{"compound": "Al4PAs2Sb", "space_group": "P3m1", "system": "(11-20) surface, 8.2 Å film", "method": "vdW-DF-cx", "valence band maximum below the vacuum level [eV]": 5.09}
{"compound": "RuPdNiSi₆ (ruthenium palladium nickel silicide)", "space_group": "I4mm", "system": "(100) surface plane, slab thickness = 3.9 Å", "method": "PBEsol", "vacuum work function [eV]": 4.50}
{"compound": "ordered InSb₀.₇₅As₀.₂₅", "space_group": "P4̄3m", "method": "PBE", "mean atomic volume [Å³/atom]": 34.8}
{"compound": "InGa3Se3S", "space_group": "P3m1", "system": "Hg substituting for In, 1 in 4", "method": "LDA", "remark": "doubtful: it includes the strain energy of another functional's geometry", "ΔE_sub [eV]": 1.18}
{"compound": "ordered Hf₀.₇₅Ti₀.₂₅O₂", "space_group": "I4̄2m", "method": "r2SCAN", "remark": "doubtful: it includes the strain energy of another functional's geometry", "E_form [eV/atom]": -3.75}
{"compound": "VReSi₄ (vanadium rhenium silicide)", "space_group": "C2/m", "system": "(100) surface plane, slab thickness = 19.1 Å", "method": "revPBE", "vacuum work function [eV]": 4.40}
{"compound": "WSSe", "space_group": "P-3m1", "system": "sheet, 3 layers", "method": "PBE+D3(BJ)", "energy of cleavage [J/m²]": 0.59}
{"compound": "4H-silver", "space_group": "P6₃/mmc", "system": "(0001) surface plane, slab thickness = 16.4 Å", "method": "PBEsol", "vacuum work function [eV]": 4.57, "expt.": "Ag (Fm-3m): work function = 4.64 eV"}
{"compound": "Cu₆BrF₂I₃", "space_group": "P31m", "method": "PBE", "calculated bandgap energy [eV]": 0.00}
{"compound": "GaAl₅Te₃Se₃", "system": "two-dimensional structure", "method": "r2SCAN", "E_form [eV/atom]": -0.62}
{"compound": "TiWO₅ (titanium tungsten oxide)", "space_group": "Pmn2₁", "system": "(100) surface plane, slab thickness = 9.5 Å", "method": "revPBE", "CBM depth below vacuum [eV]": 5.16}
{"compound": "intermetallic Pd₅Ni", "space_group": "P3̄m1", "method": "PET-OMat-S (machine-learned potential)", "G_H [GPa]": 45.97, "isotropic Young's modulus in the Voigt–Reuss–Hill (VRH) scheme [GPa]": 126.0, "elastic stiffness c11 [GPa]": 240.5, "elastic stiffness c12 [GPa]": 133.2, "elastic stiffness c13 [GPa]": 111.8, "elastic stiffness c33 [GPa]": 266.1}
{"compound": "LiHS", "space_group": "Pmc21", "system": "neutral H vacancy (site 2 of 2), 24-atom cell", "method": "mBJ", "cell spin magnetic moment [μ_B]": 1, "maximum spin magnetic moment on a single atom [μ_B]": 0.480}
{"compound": "ordered In₀.₂Ga₀.₄Al₀.₄P", "space_group": "Imm2", "method": "SCAN", "calculated bandgap energy [eV]": 1.72}
{"compound": "hcp rhodium", "system": "(112̄0) surface plane, slab thickness = 5.5 Å", "method": "rev-vdW-DF2", "near-Fermi-level density of states (DOS, window half-width ≈ 0.2 eV) [states/eV per atom]": 2.060}
{"compound": "PtSnS₂Se₂", "space_group": "Pm", "system": "two-dimensional structure, layer number N = 1", "method": "LDA", "remark": "doubtful: it includes the strain energy of another functional's geometry", "E_form [eV/atom]": -0.39}
{"compound": "Fe2Pt3PdNi2", "space_group": "Cmmm", "method": "PBE", "E_form [eV/atom]": -0.18}
{"compound": "intermetallic NiFe", "system": "slab cut parallel to the (110) plane, ~9 Å thick ({100} of the parent cubic lattice), outermost Fe replaced by Cu", "method": "PBE", "near-Fermi-level density of states (DOS, window half-width ≈ 0.2 eV) [states/eV per atom]": 0.846, "near-E_F spin polarization [%]": -59.52, "maximum spin magnetic moment on a single atom [μ_B]": 2.756}
{"compound": "WNbSe₂Te₂", "space_group": "P3m1", "system": "neutral W on the Te site (WTe) (next to 3 W), 24-atom supercell", "method": "optB88-vdW", "near-Fermi-level density of states (DOS, window half-width ≈ 0.4 eV) [states/eV per atom]": 0.598}
{"compound": "ordered MnSb₀.₅As₀.₅", "space_group": "P6̄m2", "method": "PW91", "remark": "doubtful: it includes the strain energy of another functional's geometry", "excess enthalpy over a mechanical mixture of P63/mmc MnSb and P63/mmc MnAs [meV/atom]": 32.89}
{"compound": "Li₂BaTa₂O₇ (lithium barium tantalum oxide)", "space_group": "I4/mmm", "system": "neutral Ta-site vacancy (VTa), 24-atom supercell", "method": "rSCAN", "cell spin magnetic moment [μ_B]": 5, "maximum spin magnetic moment on a single atom [μ_B]": 0.946}
{"compound": "ZrTa₂Si₆ (zirconium tantalum silicide)", "space_group": "C222", "method": "PBEsol", "mean atomic volume [Å³/atom]": 15.0}
{"compound": "Al₂In₄ScYN₈", "space_group": "Fmm2", "method": "PBE", "density [g/cm³]": 6.546, "avg. NN distance r_NN [angstrom]": 2.208, "a [angstrom]": 6.453, "unit-cell edge length b [angstrom]": 9.229, "unit-cell parameter c [angstrom]": 12.94, "average bond length from Sc to its 6 closest atoms [angstrom]": 2.248}
{"compound": "intermetallic W₂Mo", "space_group": "C2/m", "system": "(100) surface plane, slab thickness = 4.8 Å", "method": "PBE", "near-Fermi-level density of states (DOS, window half-width ≈ 0.2 eV) [states/eV per atom]": 1.858}